{"formula": "rutile GeO2", "sg": "P42/mnm", "case": "Mo on Ge's site, charge +1, spin 1/2, about D2h symmetry, nucleus: Ge with 6 O at 1.85 to 1.92 Å, 2.94 Å from the atom with the most spin, mean of 2 alike", "xc": "DD-PBE0 on HSE06 geometries", "remark": "the sign means little, as η is near 1", "quadrupole coupling eQVzz/h of ⁷³Ge [MHz]": -17.3}